Computed values

Zr2BBr2 (R-3m, #166) | r2SCAN+rVV10 | atomic volume 21.0 Å³ per atom
BiPbTe4 (P-3m1, #164) | r2SCAN+rVV10 | first-step O2 uptake by mass 4.3 %
LiAcTeF2 (R-3m) | hybrid DFT (HSE06) | formation energy from the elements -3.02 eV atom⁻¹
perovskite HfCaO3, gap: HSE06, wavelength: 589, thickness: 500 | r2SCAN+rVV10 with independent particles and HSE06's gap, at long wavelengths | long-wavelength refractive index (IPA) 1.96 | independent-particle birefringence Δn in the long-wavelength limit 0.016
H4P3O2Cl7 (P1) | r2SCAN+D4 | ρ 1.73 g/cm3 | energy above the lowest-energy combination of other phases 91 meV/atom
Ni7K6F21 (R-3, #148) | r2SCAN+U (remark: the magnetic order is undecided) | net magnetic moment μ 0.26 Bohr magnetons per atom
Tl2TeCl6 (Fm-3m) | DFT (PBE) | net magnetic moment μ 0.00 Bohr magnetons per atom
Sb2SeS2 (P2_1, #4) | r2SCAN+rVV10 | formation energy from the elements -0.26 eV atom⁻¹
NiCa2Si2 (C2/m, #12) | DFT (PBE) | atomic volume 20.2 Å³ per atom
OsMgSi (P4/nmm, #129) | DFT (r2SCAN) | formation energy from the elements -0.32 eV atom⁻¹
CuPb5F12 (C2/m, #12) | r2SCANh | band gap calculated with the r2SCANh hybrid functional 3.71 eV | Eg,dir − Eg (r2SCANh) 0.06 eV
Mn4MgTe5 (P4/nmm, #129) | DFT (r2SCAN) | formation energy from the elements -0.66 eV atom⁻¹
V3O5 (Cmc2_1, #36) | r2SCAN+U | ρ 4.33 g/cm3; vs lab value: V3O5 (low-temperature phase, P2/c): density 4.72 g/cm³ (298 K, calculated from X-ray cell)
Hf4LuN5 (R-3m, #166) | DFT (r2SCAN) | formation energy from the elements -1.94 eV atom⁻¹
CdSc2S4 (Fd-3m) | hybrid DFT (HSE06) | calculated smallest direct gap 1.96 eV; vs lab value: optical gap 2.3 eV (spinel, optical absorption)
SrKI3 (Pnma, #62) | hybrid DFT (HSE06) | calculated energy gap 5.01 eV
CeB4 (P4/mbm, #127) | DFT (r2SCAN) | formation energy from the elements -0.67 eV atom⁻¹
Tl3Pd2NiY3 (P-62m, #189) | DFT (r2SCAN) | net magnetic moment μ 0.00 Bohr magnetons per atom
TlSe (Fm-3m, #225) | r2SCAN+rVV10 | ρ 8.85 g/cm3 | energy above the lowest-energy combination of other phases 30 meV/atom | E_coh 2.87 eV atom⁻¹ | DOS at EF 0.54 per eV per atom; vs lab value: TlSe (tetragonal, I4/mcm): density 8.15 g/cm³
CaSb2O4 (C2/m, #12) | r2SCAN+rVV10 | net magnetic moment μ 0.00 Bohr magnetons per atom
Li2GeO3 (C2/c, #15) | DFT (r2SCAN) | ρ 4.58 g/cm3 | E_coh 4.67 eV atom⁻¹; vs lab value: Li2GeO3 (orthorhombic, Cmc21): density 3.53 g/cm³
CaNa2SbH (P4/mmm, #123) | r2SCAN+rVV10 | net magnetic moment μ 0.00 Bohr magnetons per atom
HgPd(CN)2 (Imm2) | r2SCAN+rVV10 | ρ 5.92 g/cm3 | energy above the lowest-energy combination of other phases 586 meV/atom | E_coh 4.55 eV atom⁻¹
Co2MgNa4O7 (C2, #5) | r2SCAN+U | atomic volume 13.7 Å³ per atom